First-principles data

Calculations on interstitial P in 4H-SiC (P63mc) (4H polytype, charge +1, no free-carrier scattering, averaged over directions) with HSE06 (partly with r²SCAN force constants) + T-matrix and Boltzmann transport (remark: the same calculation in r2SCAN missed its lab check on dopants that give free carriers; the defect's scattering is probably a little low; from a small supercell, whose images affect the defect strongly) yield a threshold defect concentration (lowering the lattice thermal conductivity at 300 K by 10%) of 2e+18 cm⁻³ and a threshold defect concentration (lowering the lattice thermal conductivity at 300 K by 50%) of 3.5e+19 cm⁻³. With PBEsol (partly with r²SCAN force constants) + T-matrix and Boltzmann transport, we obtain for B on Zn's site in ZnInGaO4 (R3m) (ordered model, charge +1, no free-carrier scattering, averaged over directions) (remark: the same calculation in r2SCAN missed its lab check on dopants that give free carriers; the defect's scattering is probably a little low; the real, disordered material conducts heat much less well) a threshold defect concentration (lowering the lattice thermal conductivity at 300 K by 10%) of 3.7e+19 cm⁻³ and a threshold defect concentration (lowering the lattice thermal conductivity at 300 K by 50%) of 8.9e+20 cm⁻³.